* CaRh2Sn in Fm-3m: DFT-r2SCAN absorptive part of the interband relative permittivity at 3 eV 14, absorptive part of the interband relative permittivity at 5 eV 5.8
* Zr₂Pd₉Bi in P4/mmm, No. 123: DFT-r2SCAN absorptive part of the interband relative permittivity at 0.5 eV 31, absorptive part of the interband relative permittivity at 0.75 eV 38, absorptive part of the interband relative permittivity at 1 eV 27, absorptive part of the interband relative permittivity at 1.25 eV 35, absorptive part of the interband relative permittivity at 1.5 eV 34, absorptive part of the interband relative permittivity at 2 eV 29
* C₂₄H₁₂Cl₄N₄O₂S₈ in P1̄, No. 2: r2SCAN+rVV10 absorptive part of the interband relative permittivity at 3 eV 3.4, absorptive part of the interband relative permittivity at 5 eV 1.4
* Tb₃Pd₇P₄ in C2/m, No. 12: DFT-r2SCAN absorptive part of the interband relative permittivity at 0.5 eV 45, absorptive part of the interband relative permittivity at 0.75 eV 29, absorptive part of the interband relative permittivity at 1 eV 24, absorptive part of the interband relative permittivity at 1.25 eV 22, absorptive part of the interband relative permittivity at 1.5 eV 18, absorptive part of the interband relative permittivity at 2 eV 14
* Sc₇Rh₂Se₂ in Imm2, No. 44: DFT-r2SCAN absorptive part of the interband relative permittivity at 0.5 eV 53, absorptive part of the interband relative permittivity at 0.75 eV 41, absorptive part of the interband relative permittivity at 1 eV 35, absorptive part of the interband relative permittivity at 1.25 eV 27, absorptive part of the interband relative permittivity at 1.5 eV 18, absorptive part of the interband relative permittivity at 2 eV 12
* MnNi₂Cu in P4/mmm, No. 123: DFT-r2SCAN absorptive part of the interband relative permittivity at 3 eV 14, absorptive part of the interband relative permittivity at 5 eV 8.5
* Ti₆WGa₅ in C2/m, No. 12: DFT-r2SCAN absorptive part of the interband relative permittivity at 3 eV 16, absorptive part of the interband relative permittivity at 5 eV 11
* Ca₂GaBr in P2₁/m, No. 11: r2SCAN+rVV10 absorptive part of the interband relative permittivity at 3 eV 7.6, absorptive part of the interband relative permittivity at 5 eV 3.8